GLLB-SC run on Mg2PBr [P-6m2] finished: hole eff. mass (directional harmonic avg.) = 0.775 mₑ
PBE+D3(BJ) run on ZrPCl [P3m1], neutral vacant Cl site, under +0.8% of biaxial strain in the (0001) plane, 27-atom cell finished: maximum local spin moment = 0.082 μB
r²SCAN+rVV10 run on TaSnS3Se [Pm] finished: calculated band gap = 0.00 eV
DFT-PBE run on CuTi, slab model of the (11-20) surface, about 8 Å thick, with W for the outermost Ti finished: work function = 4.25 eV
r²SCAN+rVV10 run on CdCaI4 [P2/m], two-dimensional structure, 1 layer finished: calculated band gap = 2.89 eV
r²SCAN+rVV10 run on WSeS [C2/m], two-dimensional structure, 1 layer finished: ionization energy = 5.60 eV
DFT (LDA) run on B1 InN (001) surface, 11.6 Å film (remark: doubtful: it includes the strain energy of another functional's geometry) finished: E_surf = 1.07 J m-2
PET-OMat-S (machine-learned potential) run on FeCo (010) surface [Imma], 5.9 Å film finished: E_surf = 2.37 J m-2
DFT-PBEsol run on GaAl [Cm] finished: volume per atom = 16.9 Å^3/atom
PBE+D3(BJ) run on monoclinic GaTe [C2/m], neutral Te vacancy (site 3 of 3), 36-atom cell, Ga-rich finished: formation enthalpy = 1.76 eV
PBE+D3(BJ) run on W3S4Se2 [P3m1], neutral S vacancy (site 1 of 4), 36-atom cell finished: average outward displacement of the defect's nearest neighbors = -0.059 Å, greatest distance moved by any host atom = 0.062 Å
DFT-PBEsol run on AlBi2ScO6 [R3], Bi-site Ge (site 1 of 2), 1 in 6 finished: a-axis length = 5.489 Å, c-axis lattice parameter = 13.90 Å, average nearest-neighbor distance at the 6-coordinate dopant site = 2.191 Å, relative change in mean atomic volume = -1.161 %